Calculated properties

* (101) surface of α-cristobalite SiO2 with 4.9 Q³ silanols/nm², band of the Si-O stretch of OH bonded to In and Si (mixed with the motion of the slab's own bonds; one mode per cell) at the reacting site after the step O-H* + InMe3 → O-InMe2* + CH4, 1.6 nm² cell: GGA-PBEsol (remark: the product may have lower forms) mean length of the stretching bonds 1.667 Å
* otherwise hydrogen-covered silicon (110) face, band of the Si-H stretch of SiH bonded to three Si (2 modes per cell) at the reacting site after the step SiH3CH3(g) → SiH2CH3* + H* (at two bonded surface atoms (bare Si and bare Si)), 1.3 nm² cell: rev-vdW-DF2 (remark: the product may have lower forms) mean length of the stretching bonds 1.509 Å